DFT results

r²SCAN gives Y<sub>3</sub>LuB<sub>4</sub> (space group #8) (+1.6% biaxial strain in (001), no Poisson relaxation) (remark: without LO-TO splitting) a maximum zone-center phonon frequency (no LO-TO splitting) of 881 cm-1.
GGA-PBEsol predicts that GeSi3C4 (space group P-4m2) (+3% uniaxial strain along [001], other dimensions held) has a lowest optical phonon frequency at Γ (imaginary shown as negative) of 200.8 cm-1, a one-third of the trace of the high-frequency dielectric tensor of 7.416 and a polarization-averaged long-wavelength refractive index of 2.723.
MACE-MPA-0+D3(BJ) (machine-learned potential) gives ordered CaSi<sub>1.5</sub>Ge<sub>0.5</sub>O<sub>5</sub> (space group #2) a Voigt–Reuss–Hill shear modulus of 73.95 GPa, an E<sub>Hill</sub> of 192.1 GPa, a maximum zone-centre phonon frequency ω<sub>max</sub> of the modelled cell of 975.0 cm-1, a CaGe<sub>2</sub>O<sub>5</sub>–CaSi<sub>2</sub>O<sub>5</sub> mixing energy (C2/c endmembers as reference) of -13.99 meV per atom, a ν<sub>VRH</sub> of 0.299 and a longitudinal sound velocity v<sub>l</sub> (polycrystalline) of 8.137 km s⁻¹.
SevenNet-0 (machine-learned potential) predicts that CdMg6S7 (space group R3m) has a formation energy of -1.30 eV/atom.